First-principles data

cubic Ba2RuZnO6 (Fm-3m, #225), +2% uniaxial deformation along [111] by r2SCAN (remark: not the ground state) → magnetic moment 0.2 μB/atom
orthorhombic Fe4BiAs (Imma, #74) by optB88-vdW → magnetic moment 1.6 μB/atom